{"compound": "TiGe3O8", "space_group": "No. 71", "method": "r²SCAN", "remark": "doubtful: it includes the strain energy of another functional's geometry", "E_form [eV atom⁻¹]": -2.19}
{"compound": "CuAgO", "space_group": "No. 216", "method": "SevenNet-0 (machine-learned potential)", "E_form [eV atom⁻¹]": 0.16}
{"compound": "MnCr2O4", "space_group": "No. 109", "method": "WC", "remark": "doubtful: it includes the strain energy of another functional's geometry", "E_form [eV atom⁻¹]": -2.01}
{"compound": "MgGeN2", "space_group": "No. 156", "method": "r²SCAN", "remark": "doubtful: two programs disagree under PBEsol", "E_form [eV atom⁻¹]": -0.55}